Simulation summary

With r2SCAN on HSE06 geometries, we obtain for Sc on Al's site in α-Al2O3 (R-3c) (charge -1, spin 1/2, about C1 symmetry, nucleus: Al with 6 O at 1.84 to 2.00 Å, 2.84 Å from the atom with the most spin, mean of 2 alike) (remark: the isotropic part lacks core polarization) an isotropic component of the aluminum-27 hyperfine interaction of 15.8 MHz and an axial part b of the aluminum-27 hyperfine interaction (A∥ = A_iso + 2b) of 0.51 MHz.
Calculations on an O atom (neighbours In at 2.12 Å (which has 6 O), In at 2.12 Å (3 O), In at 2.13 Å (5 O), In at 2.42 Å (6 O); 2.65 Å from the defect) at an O vacancy holding two H (charge 0; as two H on metals; the missing O was bonded to 4 In; nearest metals In at 1.7 Å, In at 2.4 Å, In at 2.4 Å, In at 2.8 Å and Zn at 3.7 Å) in amorphous In-Zn oxide (In:Zn = 2:1) with LAK on r2SCAN geometries (remark: such values missed their lab check; a learned potential made the glass; includes a lasting rearrangement of the glass) yield a C_Q (e²qQ/h) of ¹⁷O of 2.72 MHz and an EFG asymmetry parameter η of 0.58.
Calculations on zinc at a coherent Σ3 (111)[1-10] twin boundary in face-centered cubic iridium (solute concentration per unit boundary area: 1.3 nm⁻²) with RPBE (remark: the same calculation in r2SCAN missed its lab check) yield an E_seg at the most stable site (reference: most stable site in bulk Ir, negative = bound) of -0.19 eV.
With PBEsol on HSE06 geometries, we obtain for a Fe-on-Ga substitution paired with a Sc-on-Ga substitution in GaN (charge +1, spin 2, about C1 symmetry, nucleus: Ga with 4 N at 1.92 to 1.97 Å, 3.24 Å from the atom with the most spin) an e²qQ/h for ⁶⁹Ga of 14.3 MHz and an integrated spin magnetization in the atom's Voronoi volume of 0.017 electrons.
Calculations on the reaction CH3CH(CH3)NCCH3* → CH3C(CH3)NCCH3* + H* on Al-terminated NiAl(100) with RPBE//rev-vdW-DF2 yield an activation energy from the adsorbed reactant of 0.97 eV.
Calculations on an additional bismuth atom in the amorphous La2O3 matrix (charge state q = -1, electron chemical potential at midgap, average over the cells' most stable sites) with PBEsol on r2SCAN geometries (remark: not checked against measurements; a learned potential made the glass; the glass settled further in some cells; this method may prefer other sites) yield a heat of solution relative to bulk Bi of 0.46 eV and a solution energy relative to an isolated Bi atom of -2.44 eV.
Calculations on the aqueous equilibrium [Cd(C3H4N2)(H2O)5]²⁺ + C3H4N2 ⇌ [Cd(C3H4N2)2(H2O)4]²⁺ + H2O (ligand, in any protonation state: pyrazole) with ωB97M-V/C-PCM//B3LYP-D4 with no outer waters (remark: the same calculation in ωB97M-V/SMD missed its lab check) yield a log10 of the stability constant at 25 °C of 2.9.
Calculations on the reaction H2* + Cl* → HCl* + H* on Co/Si-terminated CoSi(100) precovered with 8.5 Cl per nm² (1.17 nm² cell) with harmonic transition-state theory on optB88-vdW//rev-vdW-DF2 (remark: the same calculation in rev-vdW-DF2 missed its lab check on clean surfaces' barriers; the surface itself rearranges; the layer rearranges into a higher form than its reference, and a lower one may exist; the barrier may be too high, as the path starts above the reactants' lowest state) yield a lg(kf/s⁻¹) at 200 °C, site-normalised, unit coverages of 4.2, a lg(kf/s⁻¹) at 300 °C, site-normalised, unit coverages of 5.7 and a lg(kf/s⁻¹) at 400 °C, site-normalised, unit coverages of 6.7.
With r2SCAN + one-dimensional multiphonon theory with HSE06 coupling, we obtain for interstitial C paired with the O interstitial in 4H-SiC (P6_3mc) (total magnetic moment 0 μB for q = 0 and 1 μB for q = -1, metastable configuration at q = 0) (remark: such values missed their lab check badly, and real capture can be far faster) a direct multiphonon-emission cross section for conduction-band electron capture at 300 K, q = 0 of 2.4e-17 cm².
Calculations on the Ar interstitial in Ta2N (P-31m) (ground-state configuration, 6 Ta and 6 N around Ar, matrix Ta forced out of lattice positions) with r2SCAN meta-GGA yield an energy quantum of the softest of the three localised argon vibrations with the host held fixed of 15 meV, a second-lowest of the three local vibrational mode energies of Ar (host atoms fixed) of 19 meV and a highest of the three localised-mode energies of argon (frozen host) of 61 meV.
With r2SCAN+rVV10, we obtain for a loss peak (mostly the symmetric C-H stretch of CH3 bonded to C) in the infrared difference spectrum (after less before, reacting groups only, field normal to the surface, 20 cm-1 line width) of the step O-H* + O-SiH2(NEt2)* → (O)2SiH2* + HNEt2 (earlier: SiH2(NEt2)2 binds at O-H and loses NEt2 as HNEt2) on a-InGaZnO4 (6.9 OH/nm²) (lateral cell size 1.2 nm²) (remark: not checked against measurements; one small patch, and a learned potential made the glass; the product may have lower forms) a decrease in IR intensity per cell (single-line equivalent, matched by peak height) of 9.7 km/mol.
Calculations on an additional vanadium atom in the amorphous Ti42Si8N50 matrix (initial guess: largest voids, structure relaxed, mean across sites) with RPBE on r2SCAN geometries (remark: not checked against measurements; a learned potential made the glass) yield a heat of solution relative to bulk V of -0.30 eV.